First-principles data

crystal, space group, case, method, result
trigonal HfSnMoSe6, "P3m1, trigonal", -, rev-vdW-DF2, density 6.753 g/cm³; mean distance to the nearest neighbour 2.653 Å; lattice constant a 3.666 Å; lattice constant c 18.32 Å; mean distance from the Mo site to its 6 nearest neighbours 2.607 Å
L12 TiPt3, Pm-3m, -1.2% biaxial strain in the (001) plane, DFT-r2SCAN, density 17.59 g/cm³; mean distance to the nearest neighbour 2.742 Å; shortest distance from Ti to its first shell of neighbours 2.742 Å; longest distance from Ti to its first shell of neighbours 2.776 Å; strain normal to the (001) plane 1.268 %